Zr2Hf2Si4Se3S [Cm], Ni_Si, 1 in 16; DFT (PBE); a-axis lattice constant 7.198 Å; b lattice parameter 7.194 Å; length of lattice vector c 9.124 Å; mean distance between the dopant and its 8 nearest neighbours 2.656 Å; volumetric strain based on volume per atom -0.096 %
NbTiSr2O6 [I4/m], Ba_Sr, 1 in 6; r2SCAN meta-GGA; a-axis lattice constant 5.640 Å; length of lattice vector c 7.983 Å; mean distance between the dopant and its 12 nearest neighbours 2.845 Å; volumetric strain based on volume per atom 1.119 %
B2 PdMn [Pm-3m]; DFT (PBEsol); a-axis lattice constant 3.051 Å; vs lab value: a = 3.16 Å (β, CsCl type, approximate)
Sn4S5Se3 [P1]; PBE+D3(BJ); a-axis lattice constant 3.734 Å; b lattice parameter 6.458 Å; length of lattice vector c 12.36 Å